First-principles data

DFT (r2SCAN) gives PbSn2ZnSe4 [P2/m] an electronic density of states near the Fermi level (within about 0.2 eV) of 0.068 states/eV per atom. OFR2 predicts that AuIn2 [Fm-3m] (remark: doubtful: the k-mesh, or the interpolation on it, may be too coarse) has an electronic density of states near the Fermi level (within about 0.2 eV) of 0.342 states/eV per atom and an avg. Fermi velocity v_F of 11.63 10⁵ m/s. vdW-DF-C09 predicts that Ag2IrMo2Pt3 [#25] (on the lattice of Mo2IrCo2Pt3) has an electronic density of states near the Fermi level (within about 0.2 eV) of 0.839 states/eV per atom. hybrid DFT (HSE06) gives Cu3Ni2 [#71] (+2% biaxial strain in the (100) plane, other dimensions held) an electronic density of states near the Fermi level (within about 0.2 eV) of 0.317 states/eV per atom and a largest single-site spin moment (m_max) of 0.928 Bohr magnetons. hybrid DFT (HSE06) gives CoGaAl [P42/mmc] (+3% uniaxial strain along [001], other dimensions held) an electronic density of states near the Fermi level (within about 0.2 eV) of 0.323 states/eV per atom. r2SCAN+D3(BJ) gives MoS2Te2V [#160] (on the lattice of WMoS2Te2) an electronic density of states near the Fermi level (within about 0.2 eV) of 0.216 states/eV per atom, a spin polarisation of the electronic states near the Fermi level of -29.57 % and a largest single-site spin moment (m_max) of 0.988 Bohr magnetons. HSEsol predicts that CoIr2Nb [#123] has an electronic density of states near the Fermi level (within about 0.2 eV) of 0.266 states/eV per atom and an avg. Fermi velocity v_F of 7.199 10⁵ m/s. DFT (r2SCAN) gives Ir3Au [I4/mmm] an electronic density of states near the Fermi level (within about 0.2 eV) of 1.048 states/eV per atom.